{"formula": "LiGaSiO4", "sg": "Pna21", "xc": "r²SCAN", "2p orbital population per O atom (occupied states)": 5.1, "occupied O 2p band center relative to the valence band maximum [eV]": -2.05}
{"formula": "PrGa", "sg": "Cmcm", "xc": "r²SCAN", "5d orbital population per Pr atom (occupied states)": 2.0, "barycentre of the filled part of the Pr 5d band referenced to the Fermi energy [eV]": -1.29, "4s orbital population per Ga atom (occupied states)": 1.1, "barycentre of the filled part of the Ga 4s band referenced to the Fermi energy [eV]": -5.87, "4p orbital population per Ga atom (occupied states)": 2.3, "barycentre of the filled part of the Ga 4p band referenced to the Fermi energy [eV]": -1.47}
{"formula": "ScZrCoCu", "sg": "F-43m", "xc": "r²SCAN", "3d orbital population per Sc atom (occupied states)": 1.9, "barycentre of the filled part of the Sc 3d band referenced to the Fermi energy [eV]": -1.95, "4d orbital population per Zr atom (occupied states)": 3.3, "barycentre of the filled part of the Zr 4d band referenced to the Fermi energy [eV]": -2.10, "3d orbital population per Co atom (occupied states)": 7.8, "barycentre of the filled part of the Co 3d band referenced to the Fermi energy [eV]": -2.14}
{"formula": "Ca6Mg2In", "sg": "P-3m1", "xc": "r²SCAN", "5s orbital population per In atom (occupied states)": 1.7, "barycentre of the filled part of the In 5s band referenced to the Fermi energy [eV]": -5.21, "5p orbital population per In atom (occupied states)": 3.7, "barycentre of the filled part of the In 5p band referenced to the Fermi energy [eV]": -1.28}
{"formula": "Ba8Ag2As", "sg": "Cm", "xc": "r²SCAN", "5p orbital population per Ba atom (occupied states)": 6.0, "barycentre of the filled part of the Ba 5p band referenced to the Fermi energy [eV]": -14.68, "4d orbital population per Ag atom (occupied states)": 9.9, "barycentre of the filled part of the Ag 4d band referenced to the Fermi energy [eV]": -4.89, "4s orbital population per As atom (occupied states)": 1.9, "barycentre of the filled part of the As 4s band referenced to the Fermi energy [eV]": -10.09}
{"formula": "Ca2CoF7", "sg": "Pnma, no. 62", "xc": "r2SCAN+U", "3d orbital population per Co atom (occupied states)": 6.6, "occupied Co 3d band center relative to the valence band maximum [eV]": -4.11, "2p orbital population per F atom (occupied states)": 5.7, "occupied F 2p band center relative to the valence band maximum [eV]": -1.80}
{"formula": "TiNbB3", "sg": "Cmcm", "xc": "r²SCAN", "3d orbital population per Ti atom (occupied states)": 2.8, "barycentre of the filled part of the Ti 3d band referenced to the Fermi energy [eV]": -3.14, "4d orbital population per Nb atom (occupied states)": 4.1, "barycentre of the filled part of the Nb 4d band referenced to the Fermi energy [eV]": -3.19, "2p orbital population per B atom (occupied states)": 2.5, "barycentre of the filled part of the B 2p band referenced to the Fermi energy [eV]": -4.96}
{"formula": "MnAu6Sn", "sg": "C2/m, no. 12", "xc": "r²SCAN", "5p orbital population per Sn atom (occupied states)": 2.9, "barycentre of the filled part of the Sn 5p band referenced to the Fermi energy [eV]": -4.25}